When BaAgCuSb2 [P4/nmm] is calculated with LDA, the density of states within about 0.4 eV of the Fermi level is 0.339 states/eV per atom.
When Hf substituting for Nb (15-fold site) in Nb4Cu3 [Cmmm] (1 in 16) is calculated with PBEsol, the substitution energy is -0.37 eV.